Calculated properties

CsAg2IrCl8 (P-1)
functional: r²SCAN+rVV10
density of states at the Fermi energy including spin-orbit interaction: 0.51 per eV per atom

Ca$_2$Rh$_4$InAs$_3$ (P$\bar{4}$m2)
functional: DFT-r2SCAN
real dielectric function ε$_1$(633 nm): -4.9
imaginary part of the dielectric function at 633 nm: 14

Bi$_9$I$_2$ (P2$_1$/m)
functional: r²SCAN+rVV10
volume-specific absorption cross-section σ$_{abs}$/V of a small sphere in H₂O (400–700 nm): 8.2 μm²/μm³
volume-specific absorption cross-section σ$_{abs}$/V of a small sphere in H₂O (700–1350 nm): 3.2 μm²/μm³

Ag$_2$MgGeS$_4$ (Pmn2$_1$)
functional: DFT-r2SCAN
elastic tensor component C$_{44}$: 13.9 GPa
elastic tensor component C$_{55}$: 15.0 GPa
elastic tensor component C$_{66}$: 13.4 GPa

Li3SmTe3 (R-3)
functional: r²SCAN+rVV10
remark: 4f levels left out
convex hull distance ΔE$_{hull}$: 27 meV per atom
ρ: 4.69 g/cm^3
energy of formation including the spin-orbit interaction: -1.341 eV/atom

Ga$_2$I$_3$ (P2$_1$/c)
functional: r²SCAN+rVV10
Ga 4s PDOS per atom integrated over occupied states: 1.6
occupied Ga 4s band centre relative to the VBM: -4.37 eV
Ga 4p PDOS per atom integrated over occupied states: 1.4
I 5p PDOS per atom integrated over occupied states: 5.1
occupied I 5p band centre relative to the VBM: -2.00 eV

Bi$_{14}$MoO$_{24}$ (I4/m)
functional: r²SCAN shifted to the HSE06 gap + SOC
RI at 589 nm (polarization ⊥ c): 2.54
index of refraction along c at a wavelength of 589 nm: 2.29

Hg$_2$Zn$_2$OF$_6$ (Fd$\bar{3}$m)
functional: r²SCAN shifted to the HSE06 gap
long-wavelength index of refraction: 1.79
optical dielectric constant: 3.20
n(589 nm): 1.83
direct optical absorption onset E$_{onset}$ at 1 μm⁻¹: 4.25 eV
calculated blueshift of the absorption onset from the bandgap: 1.68 eV
direct optical absorption onset E$_{onset}$ at 10 μm⁻¹: 4.43 eV

TbNb$_6$Sn$_6$ (P6/mmm)
functional: DFT-r2SCAN
density of states at the Fermi energy including spin-orbit interaction: 0.17 per eV per atom

Cl6I2In3U (C2/m)
functional: r²SCAN+U
V/N: 34.2 Å³ per atom

Sr$_2$PtSnO$_6$ (P2$_1$/c)
functional: DFT-r2SCAN
V/N: 12.8 Å³ per atom

KTl$_2$Pa$_3$S$_8$ (R3m)
functional: r²SCAN+rVV10
density of states at the Fermi energy including spin-orbit interaction: 0.35 per eV per atom

TlYSi$_2$O$_6$ (C2/c)
functional: DFT-r2SCAN
convex hull distance ΔE$_{hull}$: 48 meV per atom
cohesive energy E$_c$: 6.18 eV/atom
ρ: 5.44 g/cm^3
energy of formation including the spin-orbit interaction: -2.904 eV/atom

Ag$_6$Sn$_5$ (C2/c)
functional: DFT-r2SCAN
DOS at E$_F$: 0.36 per eV per atom

Pd$_2$PtAu (R$\bar{3}$m)
functional: DFT-r2SCAN
Pd-site μ$_{spin}$ magnitude (incl. SOC): 0.00 μ_B
Pt-site μ$_{spin}$ magnitude (incl. SOC): 0.00 μ_B
net spin moment μ$_S$ from a spin-orbit calculation: 0.00 μB per formula unit

BaLaCuTe$_3$ (P2$_1$/m)
functional: r²SCAN+rVV10
Bader volume averaged over Ba sites: 28.6 Å³
Bader volume averaged over La sites: 23.3 Å³
Bader volume averaged over Cu sites: 16.4 Å³
Bader volume averaged over Te sites: 45.3 Å³

EuSnBr4 (R-3m)
functional: r²SCAN+rVV10
plasma energy: 0.40 eV
√⟨v_F²⟩: 1.32 ×10⁵ m/s
ρ$_{0λ}$ product: 629 ×10⁻¹⁶ Ω m²
lowest plasma frequency ω$_p$: 0.08 eV
plasma frequency along the direction where it is highest: 0.49 eV
resistivity scaling figure of merit ρλ for the best axis: 427 ×10⁻¹⁶ Ω m²

BaSr$_3$Ir (P2$_1$)
functional: r²SCAN+rVV10
(ρλ)_max (worst transport axis): 60.5 ×10⁻¹⁶ Ω m²

AuAlCr$_4$S$_8$ (F$\bar{4}$3m)
functional: DFT-r2SCAN
ratio of bulk to shear moduli (K/G): 2.42
longitudinal wave speed c$_L$: 5.80 km s⁻¹
transverse sound velocity: 2.99 km s⁻¹
average elastic wave velocity v$_m$: 3.35 km s⁻¹
Debye temp.: 379 K
minimum lattice contribution to the thermal conductivity: 0.95 W m-1 K-1

KTlIn$_2$Cl$_8$ (I$\bar{4}$)
functional: DFT-HSE06
calculated band gap: 4.62 eV

K$_3$Na$_3$CoF$_8$ (R$\bar{3}$m)
functional: r²SCAN+U
net magnetic moment μ: 0.20 μB per atom

Mg$_5$ZrAu$_6$ (Immm)
functional: DFT-r2SCAN
V/N: 18.1 Å³ per atom

Ba$_2$LaIn$_3$ (Cmmm)
functional: DFT-r2SCAN
Ba 5p PDOS per atom integrated over occupied states: 5.9
DOS-weighted average of E − E$_F$ over occupied Ba 5p states: -14.14 eV
La 5d PDOS per atom integrated over occupied states: 2.2
DOS-weighted average of E − E$_F$ over occupied La 5d states: -1.90 eV
La 4f PDOS per atom integrated over occupied states: 0.1
DOS-weighted average of E − E$_F$ over occupied La 4f states: -0.93 eV

NpBrCl$_2$ (Cc)
functional: r²SCAN+rVV10
V/N: 32.9 Å³ per atom

Ba$_2$Mg$_3$GaSn$_4$ (P$\bar{4}$m2)
functional: DFT-r2SCAN
Im ε$_{inter}$ at ħω = 0.5 eV: 27
Im ε$_{inter}$ at ħω = 0.75 eV: 11
Im ε$_{inter}$ at ħω = 1 eV: 11
Im ε$_{inter}$ at ħω = 1.25 eV: 13
Im ε$_{inter}$ at ħω = 1.5 eV: 17
Im ε$_{inter}$ at ħω = 2 eV: 20

Sc3Zr3IrTe2 (P-62m)
functional: DFT-r2SCAN
principal component of the electric field gradient at the scandium site: -3.62 ×10²¹ V/m²
EFG asymmetry parameter η at the Sc site: 0.62
unsigned quadrupole coupling constant (QCC) of Sc: 19.2 MHz
max. NQR freq. (Sc): 3.96 MHz
principal component of the electric field gradient at the zirconium site: -6.27 ×10²¹ V/m²
EFG asymmetry parameter η at the Zr site: 0.67

TiNb$_2$Ir$_3$ (Cmmm)
functional: DFT-r2SCAN
calculated E$_g$ (with SOC): 0.00 eV

MnAlSi (I4mm)
functional: DFT-r2SCAN
bandgap (r2SCAN, SOC not included): 0.87 eV

Na3ScCr2S6 (C2/m)
functional: r²SCAN shifted to the HSE06 gap
direct optical absorption onset E$_{onset}$ at 1 μm⁻¹: 2.85 eV
calculated blueshift of the absorption onset from the bandgap: 0.18 eV
direct optical absorption onset E$_{onset}$ at 10 μm⁻¹: 2.96 eV
direct absorption coefficient at 589 nm: 0.00 per μm
theoretical maximum power conversion efficiency of a 0.5 μm thick solar cell from direct absorption: 5.8 %

Ac$_2$ClF$_5$ (Immm)
functional: r²SCAN + SOC
spin splitting ΔE$_{VB}$: 0.00 meV
k-linear spin-splitting coefficient of the valence band: 0.00 eV Å
spin splitting of the conduction band: 0.00 meV
spin-splitting coefficient α$_{CB}$: 0.00 eV Å

ScAuZn$_3$ (Imm2)
functional: DFT-r2SCAN
Im ε$_{inter}$ at ħω = 0.5 eV: 24
Im ε$_{inter}$ at ħω = 0.75 eV: 34
Im ε$_{inter}$ at ħω = 1 eV: 39
Im ε$_{inter}$ at ħω = 1.25 eV: 28
Im ε$_{inter}$ at ħω = 1.5 eV: 23
Im ε$_{inter}$ at ħω = 2 eV: 19

Y$_2$RhIr$_3$Ga$_4$ (P$\bar{4}$m2)
functional: DFT-r2SCAN
remark: metallic, and in good metals electrons carry most of the heat
ratio of bulk to shear moduli (K/G): 4.87
longitudinal wave speed c$_L$: 4.27 km s⁻¹
transverse sound velocity: 1.72 km s⁻¹
average elastic wave velocity v$_m$: 1.94 km s⁻¹
Debye temp.: 221 K
minimum lattice contribution to the thermal conductivity: 0.63 W m-1 K-1